DFT results

Compound & Symmetry & Theory & Calculated E_g [eV] \\
\hline
AuCu2In & P-3m1 & LAK & 0.00 \\